The reaction O(g) → O(surface) on initially bare Cu(111), after adsorbing 1.5 O per nm² (0.66 nm² cell) was studied in r²SCAN+rVV10 (remark: this method missed its lab check), where its avg. reaction energy, zero to current coverage equals -4.72 eV. Within HSE06 + Boltzmann transport with a constant mean free path, the hafnium nickel silicide HfNiSi (space group Pnma, No. 62) (r2SCAN-relaxed structure, b < a < c) (remark: the same calculation in r2SCAN missed its lab check; its Fermi surface is small, so slight doping could change this greatly; a component's sign depends on the scattering that is assumed) is found to have a weak-field ordinary Hall coefficient at 295 K with the magnetic field along the a axis of -293 ×10⁻¹⁰ m³/C, a weak-field ordinary Hall coefficient at 295 K with the magnetic field along the b axis of 60.2 ×10⁻¹⁰ m³/C, an ordinary Hall resistivity per unit field ρH/B at 295 K for weak B along c (negative for electron-like conduction) of 89.9 ×10⁻¹⁰ m³/C and an ordinary Hall effect (OHE) coefficient averaged over orientations at 295 K (weak field, negative for electrons) of -47.5 ×10⁻¹⁰ m³/C. Within binary-encounter-Bethe (BEB) theory on Hartree-Fock orbitals with an ωB97M-V threshold, gaseous SiH2(NH2)2 (name: diaminosilane) (remark: not checked against measurements) is found to have a total electron-impact ionization cross section at 70 eV of 8.86 Å², a total electron-impact ionization cross section at 100 eV of 8.60 Å², a total electron-impact ionization cross section at 200 eV of 6.78 Å², a total electron-impact ionization cross section at 500 eV of 3.96 Å² and a total electron-impact ionization cross section at 1000 eV of 2.39 Å². the 180° domain wall on (110) in polar orthorhombic (Pca21) Hf0.75Zr0.25O2 (with the tetragonal pattern kept and the polar layers in register, cations ordered with one Zr in each 12-atom cell) was studied in r²SCAN+rVV10 (remark: not checked against measurements), where its calculated bandgap (of a single domain, on the supercell's k-mesh) equals 4.71 eV, its calculated bandgap (with the walls, on the supercell's k-mesh) equals 4.61 eV, its ΔEv (relative to single domain) equals 0.11 eV and its conduction band edge relative to a single domain's equals 0.01 eV. Within RPA on r²SCAN's orbitals, an excess K atom in non-crystalline ZrO2 (+1 charge state, average over supercells) (remark: not checked against measurements; a learned potential made the glass; a lower path may be missing; from 1 of 3 cells) is found to have a change from r2SCAN in the barrier to migrate 10 Å from the lowest site of -0.13 eV. Within r2SCAN meta-GGA, Si on C's site next to interstitial H in C (space group Fd-3m) (charge -1, C3v symmetry, atom: the defect's H, with 1 Si and 3 C as neighbours) is found to have a largest eigenvalue of the on-site force-constant matrix (all other atoms held fixed) of 27.5 eV/Å², an on-site force constant along the intermediate principal axis (all other atoms fixed) of 12.9 eV/Å², an on-site force constant along the softest direction (all other atoms fixed) of 12.7 eV/Å² and a harmonic ZPE(H) − ZPE(D) of 116 meV. Within PBE0-D3(BJ)/SMD//B3LYP-D4, the aqueous cleavage of the Si-N bond of Si(NH2)3-NHSiH3 (a cluster model of silicon nitride) by HF (3 further explicit waters, etchant at 1 mol/L, associative path) (remark: this method missed its lab check; the change with temperature is unreliable; probably overstates the barrier, as another protonated group would leave first; ωB97M-V's Si-N barriers are far below those from measured etch rates) is found to have a common logarithm of the transition-state theory (TST) rate per bond per second in 1 molar etchant at 80 °C of 4.3. Within DD-RSH-CAM, interstitial magnesium in beta-Si3N4 (remark: a lower state may be missing; this method missed its lab check on levels) is found to have a FWHM at 300 K of the luminescence from hole capture by a centre of charge +1 of 0.63 eV. the reaction of HCl with Ge(OH)F2–OGe(OH)3 (model compound for GeO2) that cleaves the Ge–O linkage in aqueous solution (3 additional explicit water molecules, 1 M preassociated etchant, associative pathway) was studied in LC-ωPBE-D3(BJ)/SMD//B3LYP-D4 (remark: this method missed its lab check; the change with temperature is unreliable), where its log10 of the Eyring rate constant per bond (s⁻¹) at 80 °C and 1 M preassociated etchant equals 8.5. Within HSE06 hybrid DFT, Ir_Mo in free-standing monolayer 2H-MoSe2 (remark: the defect holds the carrier little better than the perfect sheet does; such values missed their lab check) is found to have an E(-/2-) - E_VBM of 2.46 eV, an E_CBM - E(-/2-) of -0.48 eV and a (-1/-2) charge transition level relative to the vacuum level of -3.27 eV. the gas-phase dissociative electron attachment e⁻ + AlMe2(vinyl) → AlMe(vinyl)⁻ + CH3 was studied in B2GP-PLYP-D3(BJ)//ωB97X-D3(BJ) (remark: not checked against measurements), where its thermodynamic energy threshold E_thr at 0 K equals 2.54 eV. oxygen vacancy near the Al2O3/GaN(0001) interface (interface 1, GaN (0001) (Ga face)/amorphous Al2O3, d = 2.7 Å into the Al2O3, site bonded to 3 Al atoms) was studied in HSE06 hybrid DFT (remark: one site in one model; one charge is only metastable; includes a wider rearrangement of the stack; a nearby site is lower; a lower state of another sort isn't counted; not converged with the cell's size; a lower structure may be missing; this method missed its lab check; includes rebonding), where its mass-weighted displacement ΔQ between charge states +2 and 0 equals 13.2 amu^½ Å. The reaction Zn* + 2 Cl* + 2 HCOOH(g) → Zn vacancy + Zn(HCOO)2(g) + 2 HCl(g) at a top Zn atom (originally bonded to 4 Cl) on (100) surface of δ-ZnCl2 (surface area of 1.82 nm² per cell) was studied in r²SCAN+rVV10 (remark: this method missed its lab check on which materials etch), where its total reaction energy per atom removed equals 3.38 eV. Within ωB97M-V//ωB97X-D3(BJ), the gas-phase dissociation PMe2(OSiMe3) → PMe2 + OSiMe3 (remark: not checked against measurements) is found to have a BDE at 0 K of 4.33 eV. the reaction IrF* + H* → Ir* + HF* on Si-terminated IrSi(011) (axes b < a < c) was studied in harmonic transition-state theory on r²SCAN+rVV10//rev-vdW-DF2 (remark: the same calculation in rev-vdW-DF2 missed its lab check on barriers; the saddle is only one stage's, and another may be higher; DFT didn't follow the whole path), where its log10 of the forward rate constant in s⁻¹ at 200 °C, per site at unit coverages equals 4.6, its log10 of the forward rate constant in s⁻¹ at 300 °C, per site at unit coverages equals 5.9, its log10 of the forward rate constant in s⁻¹ at 400 °C, per site at unit coverages equals 6.9 and its common logarithm of the rate constant of the back reaction in s⁻¹ per site, at 300 °C and unit coverages equals 12.5. the gas-phase reaction CoCl2(NMe3) → CoCl2 + NMe3 was studied in a collision-limit estimate on r²SCAN-D4//PBE0-D3(BJ) (remark: not checked against measurements), where its log10 of the upper limit to the high-pressure-limit rate constant (s⁻¹) at 200 °C equals 3.5, its log10 of the upper limit to the high-pressure-limit rate constant (s⁻¹) at 300 °C equals 5.9 and its log10 of the upper limit to the high-pressure-limit rate constant (s⁻¹) at 400 °C equals 7.5.